DFT results

| Formula | Space group | Case | expt. | Theory | Remark | Result |
|---|---|---|---|---|---|---|
| Fe2Ni | - | (10-10) surface slab, about 10 Å thick ({211} on the underlying cubic axes), with Ru for the outermost Fe | - | AM05 | - | electron work function 4.6 eV |
| Cl4Cs3K | Im-3m, cubic | - | - | LDA | - | compression modulus 26 GPa |
| FeNi3Pt2 | P4/mmm, tetragonal | Ag_Pt, 12.5% Ag | - | PBEsol | - | average DOS within approximately ±0.4 eV of the Fermi level 1.228 states/eV per atom; spin polarization P close to the Fermi level -41.57 %; net spin magnetic moment per cell 19.95 Bohr magnetons; largest local spin magnetic moment μ_spin 2.727 Bohr magnetons |
| GeSiW | Cmcm, orthorhombic | - | - | MACE-MPA-0 (machine-learned potential) | - | atomic volume 14 A^3/atom |
| wurtzite gallium phosphide(10-10) | - | 13.3 Å film | GaP (F-43m): ionisation energy 5.86 eV | PBE+D3(BJ) | - | valence band maximum below the vacuum level 5.2 eV |
| Cu3InO2 | P2, monoclinic | - | - | MACE-MPA-0 (machine-learned potential) | - | atomic volume 16 A^3/atom |
| CrGeTe3 | - | 2D sheet | - | PBE | - | largest local spin magnetic moment μ_spin 2.963 Bohr magnetons |
| Zr2SiGeO8 | I-4 | - | - | LDA | doubtful: it includes the strain energy of another functional's geometry | enthalpy of mixing ΔH_mix from the I41/a end members ZrGeO4 and ZrSiO4 4.975 meV atom⁻¹ |
| AlIn3Pt2(010) | Cmmm, orthorhombic | 12.5 Å film | - | LDA | - | electron work function 4.5 eV |
| B1 chromium nitride(110) | - | 8.6 Å film | - | revPBE | not the ground state; doubtful: the cells may be in different spin or electronic states, so their differences needn't come from the stated change | net spin moment 0.3 μ_B/atom |
| CoHf | - | (110) surface slab, about 9 Å thick | - | optB88-vdW | - | average DOS within approximately ±0.2 eV of the Fermi level 0.701 states/eV per atom |
| PSnSr | - | (100) surface slab, about 9 Å thick (on the ordered crystal's own axes), with Ga for the outermost Sn | - | PBE+SOC | - | electron work function 2.8 eV |
| HfN3Ti2(110) | I4/mmm, tetragonal | 6.5 Å film | - | PBEsol | - | surface formation energy 1.5 J/m2 |
| CHf2NTi2 | Pm, monoclinic | vanadium on the Hf site (next to 2 C and 1 N), 12.5% V | - | TPSS | - | average DOS within approximately ±0.4 eV of the Fermi level 0.543 states/eV per atom |
| Al6Te2SSe3 | - | Sb substituting for Se (site 2 of 2) in a sheet, 1 in 9 | - | SevenNet-l3i5 (machine-learned potential) | - | substitutional energy 1.7 eV |
| InGa4Sb5 | Cm | neutral Ga-on-Sb antisite (site 5 of 5), 30-atom cell, from the pure elements | - | SevenNet-0 (machine-learned potential) | - | defect formation energy 0.7 eV |